In2Al5P5As2 in R3m, neutral P interstitial, 42-atom cell, from the pure elements | HSE06 (remark: doubtful: it includes the strain energy of another functional's geometry) | formation enthalpy 2.90 eV
In2AlN2As in Imm2, neutral aluminum monovacancy (V(Al)), vs. pure elements, 30 atoms/cell | r2SCAN | formation enthalpy 4.62 eV
ScTl2BiS4 in P2/m, neutral thallium monovacancy (V(Tl)) (site 1 of 2), vs. pure elements, 32 atoms/cell | PET-MAD-S 1.6 (machine-learned potential) | formation enthalpy 0.94 eV
PtPd9Au2 in P4/mmm, neutral palladium monovacancy (V(Pd)) (site 3 of 4), vs. pure elements, 24 atoms/cell | r2SCAN+SOC (remark: doubtful: it includes the strain energy of another functional's geometry) | formation enthalpy 1.09 eV